Computed values

| Formula | Space group | System | Functional | Remark | Density of states N(E) averaged over approximately EF ± 0.2 eV [states/eV per atom] |
|---|---|---|---|---|---|
| AuBi2Te | R-3m | (11-20) surface, 4.2 Å film | r2SCAN | - | 0.404 |
| ZrVSb | - | (100) thin film, about 8 Å thick (on the ordered crystal's own axes) | r2SCAN | doubtful: the cells may be in different spin or electronic states, so their differences needn't come from the stated change | 0.668 |